DFT results

| Crystal | System | Theory | Remark | Result |
|---|---|---|---|---|
| Al$_{2}$O$_{3}$ (amorphous, 7.2 surface F per nm²) | surface F atom (bonded to Al; 1.0 Å above the adsorbate-free surface's top heavy atom) beside intact adsorbed BF3, coverage 0.90 per nm² | HSE06 ΔSCF on r2SCAN+rVV10 geometries | its lab check passed, but had no case like this; one small patch, and a learned potential made the glass; the surface is metastable, as it has a lower form; a bond of the surface opens | fluorine 1s ionisation energy referred to the adsorbate-free surface's vacuum level after calibration against a single measured line 691.18 eV |
| fluorinated m-HfO$_{2}$($\bar{1}$11) slab with 18.3 F atoms per nm² of surface | surface F atom (bonded to 2 Hf; 0.2 Å below the adsorbate-free surface's top heavy atom; one of 3 alike) beside intact adsorbed SiMe2(NMe2)2, coverage 0.76 per nm² | HSE06 ΔSCF on r2SCAN+rVV10 geometries | its lab check passed, but had no case like this; the surface is metastable, as it has a lower form; a bond of the surface opens | fluorine 1s ionisation energy referred to the adsorbate-free surface's vacuum level after calibration against a single measured line 692.86 eV |
| SiO$_{2}$/strained-Si$_{0.75}$Ge$_{0.25}$(001) (in-plane lattice constant of Si) | added F atom (bonded to 2 Si at 1.67 to 2.02 Å with an angle of 134°; 1.9 Å into the amorphous SiO2 from the interface) at an O vacancy with added F (charge +1; 1.8 Å into the amorphous SiO2 from the interface) in a stack | HSE06 ΔSCF | atoms' shifts narrowly missed their lab check; one small model of the interface; the alloy is an ordered stand-in | F 1s CEBE relative to E$_{v}$ of Si$_{0.75}$Ge$_{0.25}$, calibrated using a single measured line 688.24 eV |
| amorphous SiO$_{2}$ surface with OH at an areal density of 4.1 nm⁻² | F atom (bonded to Si of the surface; one of 2 alike) of reacted NF3 (split into FNO (with O from the slab, with no bond to the surface) and 2 × F (on Si)), coverage 0.69 per nm² | r2SCAN ΔSCF on r2SCAN+rVV10 geometries | its lab check passed, but had no case like this; one small patch, and a learned potential made the glass; the surface is metastable, as it has a lower form; other products may be lower | fluorine 1s ionisation energy referred to the adsorbate-free surface's vacuum level after calibration against a single measured line 692.76 eV |